First-principles data

Calculations on BaPd2Al in Pmmn with N12 yield a V/N of 23.1 A^3/atom.
Calculations on Co4AlIn2Ge in Pmmm with CHGNet 0.3.0 (machine-learned potential) yield a lowest optical-branch frequency at the BZ center (negative for an imaginary mode) of -76.34 cm-1.
With DFT-r2SCAN, we obtain for B3AlP3Sb in Cm a V/N of 15.3 A^3/atom.
With DFT-HSE06, we obtain for GaAl5SbAs5 in P3m1 ((0001) plane strained biaxially by -3%) a lattice parameter a of 3.942 Å, a lattice constant c of 20.37 Å, a density ρ of 4.246 g/cc, an average distance from each atom to its closest neighbor of 2.443 Å, a shortest center-to-vertex distance in the Ga coordination polyhedron of 2.435 Å and a d_max from Ga to its first coordination shell of 2.460 Å.
Calculations on Ta2Nb2AsN3 in Pmm2 (+1.6% biaxial strain in the (001) plane, other dimensions held) with DFT-r2SCAN yield an elastic strain energy of 13.22 meV/atom and an average in-plane stress (σxx + σyy)/2 (tensile > 0) of 10.29 GPa.
With DFT-PBEsol, we obtain for ordered Ba0.75Sr0.25C2 in C2 a V/N of 21.6 A^3/atom.
Calculations on MnFeAl2 in P4/mmm with DFT-r2SCAN yield a density of electronic states g(E) within roughly 0.4 eV on either side of the Fermi level of 0.565 states/eV per atom, a spin polarisation near the Fermi level of -35.24 % and a largest atomic spin magnetic moment of 2.977 μB.
With HLE16, we obtain for Sr2AlVO6 in Fm-3m an extraordinary minus ordinary refractive index of 0.000.